Computed values

the aqueous cleavage of the Si-O bond of Si(OH)2-O in the ring Si(OH)2O(SiH2O)2 (a cluster model of strained SiO2) by acid hydrolysis with H3O⁺, 3 further explicit waters, etchant at 1 mol/L, associative path
functional: ωB97M-V/SMD//B3LYP-D4
remark: this method missed its lab check; probably too high, as the hydronium must stay beside the bond
electronic energy of the exit-channel complex relative to the separated-reactant asymptote: -32.0 kJ mol⁻¹

Si-terminated fluorite CoSi2(111) roughened by a half-monolayer strip of its own atoms between two straight steps, cut with its top layer 0.77 Å above the next (Co) layer, steps about 13.0 Å apart, 98 Å² surface cell
functional: r2SCAN + Boltzmann transport
remark: this method missed its lab check on pure metals
diffuse scattering fraction 1 - p (0 for specular scattering): 0.562
(ρ_film − ρ0)·t/2 for a thick film with two identical surfaces, averaged over current directions: 10.61 μΩ cm nm
Δρ∥·t per surface in the large-thickness limit (current parallel to the steps, along [10-1]): 5.51 μΩ cm nm
thick-film resistivity increase times thickness per surface for current along [1-21], perpendicular to the steps: 15.68 μΩ cm nm

ordered inverse spinel zinc orthostannate (P4₁22), Ag_Sn
functional: r2SCAN
remark: the spin is unsure
Ag site-projected magnetic moment inside the PAW augmentation sphere, defect charge -2: 0.44 μB

low-density a-InGaZnO₄ (ρ = 5.24 g/cm³), O atom (bonded to 2 In and 2 Zn; 3.12 Å from the defect) at an O vacancy holding one H (charge +1; as H on metal; the missing O was bonded to 2 In and 1 Zn; nearest metals In at 2.0 Å, In at 2.1 Å, Zn at 2.2 Å, Zn at 3.1 Å and Ga at 3.2 Å)
functional: r2SCAN
remark: such values missed their lab check; a learned potential made the glass
NQCC C_Q for ¹⁷O: -2.07 MHz
electric field gradient asymmetry parameter: 0.53

wurtzite AlN (P63mc), C on N's site, charge 0, spin 1/2, about Cs symmetry, nucleus: Al with 3 N at 1.89 Å and 1 C at 1.93 Å, 1.93 Å from the atom with the most spin
functional: HSE06
remark: the isotropic part lacks core polarization
smallest-magnitude principal component of A(²⁷Al): -21.0 MHz
aluminum-27 A-tensor principal value ranked second by magnitude: -24.0 MHz
largest-magnitude principal component of A(²⁷Al): -24.1 MHz

near-interface O vacancy in Al₂O₃/GaN(0001), depth 1.1 Å in the amorphous Al₂O₃ from interface 1 (Ga-polar (0001) GaN/a-Al₂O₃), site with 2 Al and 1 Ga neighbours
functional: HSE06
remark: one site in one model; a metastable level; includes a wider rearrangement of the stack; not converged with the cell's size; a lower structure may be missing; this method missed its lab check
thermodynamic charge-state transition energy (+2/+1) from the valence band top of GaN: 2.55 eV
conduction band minimum of GaN minus the (+2/+1) charge transition level: 0.66 eV
thermodynamic charge-state transition energy (+2/+1) measured from the valence band top of amorphous Al₂O₃: 3.09 eV
thermodynamic transition level (+2/+1), energy below the conduction band minimum of amorphous Al₂O₃: 2.35 eV

diamond cubic silicon (Fd-3m), Auᵢ, defects of charge +1 at 1 × 10²⁰ cm⁻³, no scattering by free electrons or holes
functional: r2SCAN + T-matrix and Boltzmann transport
remark: this method missed its lab check on dopants that give free carriers; rough, as an atom is too loosely held to be harmonic
κ_lat at 300 K with defect-induced IFC changes alone (defect mass set to zero): 95.9 W/(m·K)

bare alpha-Al₂O₃ (0001), surface Al atom (bonded to 3 O, and to N of the adsorbate; 0.3 Å above the adsorbate-free surface's top heavy atom) beside intact adsorbed HNMe2, at a coverage of 0.73/nm²
functional: HSE06 ΔSCF on r2SCAN+rVV10 geometries
remark: its calibration, in a metal, may not carry over
Al 2p3/2 core-electron binding energy (CEBE) from the adsorbate-free substrate's vacuum level on a scale anchored to one measured line: 78.12 eV

glassy GaF₃, reaction Ga* + 3 F* + Hacac(g) → Ga vacancy + GaF2(acac)(g) + HF(g) at a top Ga atom (originally bonded to 5 F), surface unit cell of 1.39 nm²
functional: rev-vdW-DF2//r2SCAN+rVV10
remark: r2SCAN+rVV10 missed its lab check on which materials etch; one site of one small amorphous model
overall reaction energy, normalized per atom removed: 1.54 eV

cobalt aluminide (CoAl) (Pm-3m), freestanding 1.2-nm-thick (110)-oriented thin film, 6 atomic layers thick, top surface covered by an ordered oxygen overlayer at 8.9 atoms nm⁻², T = 300 K, current ∥ [1-10]
functional: r2SCAN on rescaled PBEsol geometries
remark: not checked against measurements
width-normalized ballistic conductance: 4.44 G₀/nm
Sharvin conductance per unit area: 0.288 ×10¹⁵ S/m²
ballistic conductance per unit area relative to bulk: 0.758
bulk-normalized conductivity (CRTA, same τ as bulk): 0.418
ballistic conductance relative to the clean film along the same crystal direction: 0.677

Pd3Pb2Te2 (Pmmn), r2SCAN structure, axes a < c < b
functional: HSE06 + Boltzmann transport with a constant mean free path
remark: the same calculation in r2SCAN missed its lab check
apparent Hall density at T = 295 K based on the magnitude of the average RH: 1.46 ×10²² cm⁻³
Hall mobility per nanometre of carrier mean free path (T = 295 K): 1.21 cm² V⁻¹ s⁻¹

amorphous In-Ga-Sn-Zn oxide (In:Ga:Sn:Zn = 2:1:1:2)
functional: r2SCAN
remark: a learned potential made the glass; not checked against measurements
proportion of Ga atoms with CN = 4: 57 %
proportion of Ga atoms with CN = 5: 42 %
proportion of Ga atoms with CN = 6: 2 %